Simulation summary

| Compound | System | Method | Remark | Result |
|---|---|---|---|---|
| R-type MoSe₂ homobilayer with AbA BcB stacking | at -2% biaxial strain, sites lettered from the bottom, anions in capitals | rev-vdW-DF2 | not checked against measurements | computed VBM–CBM gap 1.23 eV |
| R-type WS₂ homobilayer with AbA BcB stacking | under a vertical pressure of 1 GPa, sites lettered from the bottom, anions in capitals | r2SCAN+rVV10 | not checked against measurements | computed VBM–CBM gap 1.42 eV |
| tetragonal (P42/nmc) Hf0.5Zr0.5O2 with La on 6.25% of the cation sites and Ta on 6.25% of the cation sites | clamped to the polar phase's (001) plane at 0% biaxial strain, in its own lowest orientation, one quasi-random Hf14Zr14La2Ta2O64 cell | PBEsol | not checked against measurements; the tetragonal cell is distorted, and is tetragonal only on average | computed VBM–CBM gap (counting any defect levels) 3.81 eV |
| wurtzite-phase GaN | (0001) film at +1% biaxial strain | r2SCAN | the same calculation in HSE06 missed its lab check | computed VBM–CBM gap 2.26 eV |
| tetragonal Hf₀.₅Zr₀.₅O₂ (P42/nmc) whose cation sites are 6.25% La and 6.25% Ga and whose O sites are 3.12% vacant for charge compensation | stress-free, one quasi-random Hf14Zr14La2Ga2O62 cell | HSE06 on r2SCAN+rVV10 geometries | not checked against measurements | computed VBM–CBM gap (counting any defect levels) 5.54 eV |
| bilayer MoSi₂N₄ in the parallel AbBcBbA BcCaCcB configuration | sites lettered from the bottom, anions in capitals | HSE06 on r2SCAN+rVV10 geometries | not checked against measurements | computed VBM–CBM gap 2.25 eV |
| wz-ZnO with a cation-site Ca concentration of 33.3% | stress-free, one quasi-random Zn32Ca16O48 cell, lowest unconstrained path found for polarization reversal in 48 formula units | HSE06 on r2SCAN+rVV10 geometries | - | computed VBM–CBM gap (at the transition state) 3.28 eV |
| 180° DW on (314̄0) in wurtzite-type MgSe | an IDB* with a kink every 3½ cells, whose step moves those kinks, at +3% biaxial strain across the polar axis | HSE06 on r2SCAN+rVV10 geometries | not checked against measurements; small changes of the gap are unreliable | computed VBM–CBM gap (of a single domain, on the supercell's k-mesh) 3.24 eV; computed VBM–CBM gap (with the walls, on the supercell's k-mesh) 3.21 eV; valence-band edge shift with respect to the single domain 0.04 eV; conduction band offset relative to a single domain 0.01 eV |
| wz-AlN with a cation-site La concentration of 33.3% | (0001) film at -3% biaxial strain, one quasi-random Al32La16N48 cell | HSE06 on r2SCAN+rVV10 geometries | this method missed its lab check | computed VBM–CBM gap (counting any defect levels) 3.05 eV |
| antipolar Pbca ZrO₂ with a cation-site Sn fraction of 3.12% and an uncompensated O-site vacancy fraction of 1.56% | stress-free, one quasi-random Zr31SnO63 cell | HSE06 on r2SCAN+rVV10 geometries | not checked against measurements | computed VBM–CBM gap (counting any defect levels) 3.50 eV |
| layered Sr-doped Pca2₁ HfO₂, Sr on 6.25% of cation sites filling adjacent cation planes ⊥ b in turn, with compensating vacancies on 3.12% of O sites | stress-free, Hf30Sr2O62 cell, uniform polarization reversal with the polar and spacer layers swapping roles | HSE06 on r2SCAN+rVV10 geometries | - | computed VBM–CBM gap (at the transition state) 5.05 eV |
| ZrO₂ with the monoclinic P21/c structure and 18.8% cationic substitution by Ge | stress-free, one quasi-random Zr26Ge6O64 cell | HSE06 | not checked against measurements; the monoclinic phase is strongly distorted | computed VBM–CBM gap (counting any defect levels) 5.27 eV |
| titanium-doped o-HfO₂ (Pbcn), dopant content 6.25% of cation sites | clamped to the polar phase's (111) plane at +1% biaxial strain, in its own lowest orientation, one quasi-random Hf30Ti2O64 cell | HSE06 on r2SCAN+rVV10 geometries | not checked against measurements | computed VBM–CBM gap (counting any defect levels) 5.21 eV |
| the 180° domain wall on (010) in polar orthorhombic (Pca21) HfO2 | with the tetragonal pattern reversed and the polar layers in register, which is locally Pbca, strained across the polar axis by -1.5% along a and 0% along b | r2SCAN+rVV10 | not checked against measurements | computed VBM–CBM gap (of a single domain, on the supercell's k-mesh) 4.98 eV; computed VBM–CBM gap (with the walls, on the supercell's k-mesh) 4.90 eV; valence-band edge shift with respect to the single domain -0.01 eV; conduction band offset relative to a single domain -0.10 eV |
| cubic zinc-blende GaN with 8.33% of the cations substituted by Ca and 8.33% by Zr | stress-free, one quasi-random Ga40Ca4Zr4N48 cell | HSE06 on r2SCAN+rVV10 geometries | this method missed its lab check | computed VBM–CBM gap (counting any defect levels) 2.66 eV |
| monoclinic (P21/c) ZrO2 with Ba on 6.25% of the cation sites and compensating vacancies on 3.12% of the O sites | clamped to the polar phase's (001) plane at 0% biaxial strain, in its own lowest orientation, one quasi-random Zr30Ba2O62 cell | PBEsol | not checked against measurements | computed VBM–CBM gap (counting any defect levels) 3.68 eV |